Simulation summary

Within r2SCAN+rVV10 + harmonic transition-state theory, an O dangling bond (backed by two Al) near the interface of amorphous Al2O3 on monolayer WSe2 (1.3 Å into the amorphous Al2O3 from interface 1, total charge 0, reaction: O-H → bare O + H on a nearby anion) (remark: one path at one site in one model; may include a change elsewhere in the stack; only H's modes are counted; no tunnelling; not checked against measurements) is found to have a KIE (k_H/k_D) of the forward reaction at 125 °C of 3.9, a KIE (k_H/k_D) of the forward reaction at 400 °C of 2.5, a k_H/k_D for the reverse reaction at 125 °C of 4.0 and a k_H/k_D for the reverse reaction at 400 °C of 2.5.